Simulation summary

| formula | space group | system | functional | remark | result |
|---|---|---|---|---|---|
| W2CrSe4Te2 | P3m1 | -3.6% uniaxial strain along [0001], other dimensions held | LDA+U | not the ground state; doubtful | elastic strain energy 4.781 meV atom⁻¹; uniaxial normal stress (compression negative) -2.219 GPa |
| Zr2Ti2GeSi | P4mm | +2% biaxial strain in the (001) plane | rVV10 | - | theoretical E_gap 0.00 eV |
| LaTiTaO6 | P-31c | -0.5% biaxial strain in the (0001) plane | DFT-PBEsol | - | elastic strain energy 0.639 meV atom⁻¹; average of the two in-plane principal stresses (tension taken as positive) -1.541 GPa |
| Sc2PbTiO6 | R3 | - | MACE-MPA-0 (machine-learned potential) | - | min. optical phonon freq. at Γ (imag. as negative) 74.22 cm-1 |
| Ba2SrCaAg | P4/mmm | - | PET-OMat-S (machine-learned potential) | - | formation enthalpy -0.07 eV/atom |
| N | Immm | at 4.5 GPa | PBEsol on HSE06 bands with spin–orbit coupling | - | μ_n (directional avg., T = 300 K) 60.16 cm²/(V s) |
| MgZn3O4 | P-43m | -1.5% uniaxial strain along [001] | DFT-PBEsol | - | elastic strain energy 0.532 meV atom⁻¹; uniaxial normal stress (compression negative) -0.765 GPa |
| H2InI5 | P1 | - | r2SCAN+D4 | - | mean atomic volume 36.9 Å³/atom |
| AlB4N5 | Imm2 | -1% biaxial strain in the (001) plane | GFN1-xTB (tight binding) | - | theoretical E_g^dir 2.982 eV |
| CuAu-type In0.5Ga0.5P | - | -1% uniaxial strain along [001] | DFT-PBEsol | - | elastic strain energy 0.530 meV atom⁻¹; uniaxial normal stress (compression negative) -0.727 GPa |
| Fr2GeCl4 | I4/mmm | - | BLYP+SOC | without LO-TO splitting | top zone-centre optical mode 164 cm-1 |
| Ti2GaSn | I-4m2 | - | DFT-HSE06 | - | incompressibility 124 GPa |
| GaB2P3 | P3m1 | +0.8% biaxial strain in the (0001) plane | DFT-r2SCAN | - | unit-cell edge length a 3.439 Å; unit-cell edge length c 8.504 Å; volumetric mass density 3.514 g cm⁻³; mean NN distance 2.026 Å; shortest Ga–X distance (X in the first shell) 2.225 Å; longest Ga–neighbour distance in the first coordination sphere 2.333 Å |
| TiSnPtS6 | P3m1 | - | HSE06+D3(BJ) | - | min. optical phonon freq. at Γ (imag. as negative) 29.85 cm-1 |
| ordered Cd0.5Mg0.5S0.25Se0.75 | P3m1 | - | MACE-MPA-0 (machine-learned potential) | - | arithmetic mean of the Voigt and Reuss shear moduli 15.46 GPa; isotropic Young's modulus in the Voigt–Reuss–Hill (VRH) scheme 41.48 GPa; elastic modulus C11 65.52 GPa; elastic modulus C12 37.07 GPa; elastic modulus C13 28.37 GPa; elastic modulus C33 73.58 GPa |
| Ag2ZnIn | Cmmm | - | BEEF-vdW | - | mean density of states in a window of roughly ±0.2 eV centred on E_F 0.297 states/eV per atom; average electron speed at the Fermi level 10.45 10⁵ m/s; arithmetic mean of the Voigt and Reuss shear moduli 10.30 GPa; isotropic Young's modulus in the Voigt–Reuss–Hill (VRH) scheme 29.12 GPa; Poisson's ratio (Hill) 0.414; isotropic aggregate V_P 2.882 km/s |